First-principles data

Calculations on the gas-phase dissociative electron attachment e⁻ + MoCp(OH) → MoCp⁻ + OH with r2SCAN-D4//ωB97X-D3(BJ) (remark: not checked against measurements) yield a thermochemical threshold energy at 0 K of 4.16 eV.
With rev-vdW-DF2//r2SCAN+rVV10, we obtain for the reaction [CH3S]* + Mo(CO)6 → [CH3S]Mo(CO)5* + CO at a full inhibitor layer of methanethiol (bound by MeSH + OH* → CH3S* + H2O; 4.5 per nm²) on OH-terminated amorphous Al2O3 (7.2 OH nm⁻²) (simulation cell cross-section 1.11 nm²) (remark: not checked against measurements; one patch of a glass that a learned potential made; the slab has a lower form) a transition-state energy (relative to the separated reactants) of 0.75 eV, an activation barrier (from the adsorbed state) of 1.29 eV, a reaction energy (from the separated reactants to the adsorbed products) of 0.44 eV and a reaction energy (from the separated reactants to the separated products) of 0.44 eV.
Calculations on an O atom (bonded to 2 In and 1 Ga at 1.91 to 2.14 Å) in a-InGaZnO (In:Ga:Zn = 2:1:1) (non-defective cell, melt-quench realization 3) with DFT (r2SCAN) (remark: such values missed their lab check; a learned potential made the glass) yield a quadrupole coupling C_Q of ¹⁷O of 6.23 MHz and a field-gradient asymmetry η of 0.68.
With DFT (r2SCAN), we obtain for the hcp Ru(0001) / Os2Al3-type Os2Al3(110) junction (listed from the bottom up, matched at 15:3 surface cells, strained by up to 1.3%, each crystal's close-packed rows turned from the last one's by 26°) (remark: this method missed its lab check; an idealized interface) a work of adhesion (between the lower Ru and the upper Os2Al3) of 4.31 J/m².
With rev-vdW-DF2, we obtain for adsorbed SiH3N(C(CH3)(NCH(CH3)2))(CH(CH3)2) on NiSi(111) (Ni/Si termination) (remark: this method missed its lab check on binding energies) a harmonic free energy of adsorption at 10 Pa (200 °C) of 0.21 eV, a harmonic free energy of adsorption at 10 Pa (300 °C) of 0.52 eV and a harmonic free energy of adsorption at 10 Pa (400 °C) of 0.84 eV.
Calculations on the gas-phase dissociation RhCl(NH2) → Rh(NH2) + Cl with PBE0-D3(BJ)//ωB97X-D3(BJ) (remark: not checked against measurements; a ground state's spin is unsure) yield a bond dissociation energy at 0 K of 3.44 eV.
Calculations on a defect pair of As replacing N and a vacant N site (As_N–Va_N) in hexagonal gallium(III) nitride (in the q = +3 charge state) with DFT (r2SCAN) yield a Bader charge of Ga (one atom 3.7 Å from the defect's centre) of 1.51 e, a Bader charge of N (one atom 3.9 Å from the defect's centre) of -1.60 e, a Bader charge of N (mean over 2 atoms 4.1 Å from the defect's centre) of -1.58 e and a Bader charge of N (mean over 2 atoms 4.5 Å from the defect's centre) of -1.59 e.
With rev-vdW-DF2, we obtain for dissociation of adsorbed TaBr4 into TaBr3* and Br* on Al-terminated Al3Ta(110) a Ta-Br distance in the transition state (breaking bond) of 3.42 Å, a magnitude of the transition state's imaginary frequency (rigid slab) of 60 cm-1, a net Bader charge on the adsorbate in the transition state of -1.91 e and a zero-point correction to the forward barrier of -0.01 eV.
Calculations on a Zn atom (bonded to 4 O; 3.20 Å from the defect) at interstitial H (charge +1; as a hydroxyl; nearest metals Zn at 2.4 Å, In at 2.7 Å, In at 2.7 Å, Zn at 2.8 Å and In at 2.9 Å) in In-Zn-O in the amorphous phase (In:Zn at. ratio 2:1) with HSE06 on r2SCAN geometries (remark: such values missed their lab check; a learned potential made the glass; includes a lasting rearrangement of the glass) yield a quadrupole coupling C_Q of ⁶⁷Zn of 25.2 MHz.
With scalar-relativistic Hartree-Fock, we obtain for an isolated neutral Na–Xe atom pair (spin treatment: unrestricted, state: lowest found) (remark: the basis may hold a barely bound electron too tightly; unlike r2SCAN's) a net number of unpaired spins (0.35 Å apart) of 3.
Calculations on gaseous Rh(PMe3) (name: (trimethylphosphine)rhodium) with binary-encounter-Bethe (BEB) theory on Hartree-Fock orbitals with an ωB97M-V threshold (remark: not checked against measurements; Hartree-Fock's electronic state may differ from DFT's) yield an electron-impact ionization rate coefficient (Maxwellian electrons, kT = 2 eV) of 1.5e-15 m³/s, an electron-impact ionization rate coefficient (Maxwellian electrons, kT = 3 eV) of 7.3e-15 m³/s, an electron-impact ionization rate coefficient (Maxwellian electrons, kT = 5 eV) of 3.3e-14 m³/s and an electron-impact ionization rate coefficient (Maxwellian electrons, kT = 10 eV) of 1.4e-13 m³/s.
Calculations on Pt replacing Cd (Pt_Cd) in sphalerite-type cadmium telluride with r2SCAN+rVV10 with HSE06 band edges (remark: a further charge may be stable) yield a highest stable charge of 1 e and a lowest stable charge of -1 e.